Calculated properties

We ran PBE on CdZn$_2$SSe$_2$ (space group Cm, #8) and found that its shortest interatomic contact is 2.358 Å.
When TiNbGe$_2$Si$_2$ (space group C2, #5) is calculated with PBE, the shortest interatomic contact is 2.582 Å.
We ran r2SCAN on Mg4ZnO5 (space group C2/m) and found that its shortest interatomic contact is 2.090 Å.
We ran PBE on HfTiGe$_2$Si$_2$ (space group C2, #5) and found that its shortest interatomic contact is 2.624 Å.
We ran PBEsol on CoPtSi2 (space group P21) and found that its shortest interatomic contact is 2.306 Å.
We ran PBEsol on Zn$_2$SO (space group Cm, #8) and found that its shortest interatomic contact is 1.960 Å.
When WMo$_6$ (space group C2/m, #12) is calculated with PBEsol, the shortest interatomic contact is 2.710 Å.
We ran PBE on NbWSi4 (space group C2/m) and found that its shortest interatomic contact is 2.645 Å.
When In$_4$AlSb$_5$ (space group Cm, #8) is calculated with r2SCAN, the shortest interatomic contact is 2.678 Å.
We ran r2SCAN on YScO$_3$ (space group P2$_1$/m, #11) and found that its shortest interatomic contact is 2.015 Å.
We ran PBEsol on beta-AuSe and found that its shortest interatomic contact is 2.447 Å.
We ran PBE on GaAl3 (space group C2/m) and found that its shortest interatomic contact is 2.852 Å.
When FeCo2Ni2 (space group C2/m) is calculated with PBEsol, the shortest interatomic contact is 2.449 Å.
When LiNbO3 (space group C2/c) is calculated with r2SCAN, the shortest interatomic contact is 1.878 Å.
When Ag3Zn (space group C2/m) is calculated with LDA, the shortest interatomic contact is 2.688 Å.
We ran PBE on ScTaGa2Si2 (space group C2) and found that its shortest interatomic contact is 2.666 Å.
We ran PBE on Zr2CN (space group C2/m) and found that its shortest interatomic contact is 2.309 Å.
When Rb2K3Cl5 (space group C2/m) is calculated with PBEsol, the shortest interatomic contact is 3.196 Å.
We ran PBEsol on Sc3Ga2N5 (space group C2/m) and found that its shortest interatomic contact is 2.126 Å.
We ran PBE on BaS$_2$ (space group C2/c, #15) and found that its shortest interatomic contact is 2.134 Å.
We ran PBEsol on Au$_3$CuSn$_4$ (space group C2/m, #12) and found that its shortest interatomic contact is 2.598 Å.
We ran PBEsol on HfSnO$_4$ (space group P2$_1$/m, #11) and found that its shortest interatomic contact is 2.021 Å.
We ran PBEsol on Ru$_5$Rh (space group C2/m, #12) and found that its shortest interatomic contact is 2.610 Å.